Formula  Space group  Case  Method  Remark  Result
macedonite (PbTiO₃)  -  +1.5% (001) biaxial strain  PET-OMat-S (machine-learned potential)  doubtful: it relaxed to a cell whose proportions differ from the given one's by over 8%  energy relative to the unstrained cell 3.095 meV/atom; mean in-plane stress, positive in tension 2.167 GPa
FeGa₂S₄  -  nanosheet, in-plane εxx = εyy = +2.25%  DFT-PBEsol  doubtful  energy relative to the unstrained cell 6.701 meV/atom
tausonite (SrTiO₃)  -  -0.8% (001) biaxial strain  PET-OMat-S (machine-learned potential)  -  energy relative to the unstrained cell 1.764 meV/atom; mean in-plane stress, positive in tension -2.904 GPa
51R-SiC  No. 160  +0.8% (0001) biaxial strain  PET-OMat-S (machine-learned potential)  -  energy relative to the unstrained cell 2.326 meV/atom; mean in-plane stress, positive in tension 4.389 GPa